Computed values

Compound & Symmetry & Case & Method & Density of states within about 0.4 eV of the Fermi level [states/eV per atom] \\
\hline
Ti₄Al₂CN & P3̄m1, trigonal & Ga substituting for Al, 25% Ga & PBEsol & 0.418 \\